Calculated properties

[HSE12s+SOC] Pt3CuAl2 (space group P4/mmm), (110) surface, 4.0 Å film (remark: doubtful: it includes the strain energy of another functional's geometry): surface energy = 1.64 J m-2
[DFT (PBEsol)] (1 1 0) TlPS3 surface (space group Immm, No. 71), 20.5 Å thick: surface energy = 0.07 J m-2
[PET-MAD-S 1.6 (machine-learned potential)] (1 0 0) Au2Zn3 surface (space group Fdd2, No. 43), 9.2 Å thick: surface energy = 0.82 J m-2
[PET-OMat-S (machine-learned potential)] Zr4RhGa (space group I422), (100) surface, 13.3 Å film: surface energy = 1.66 J m-2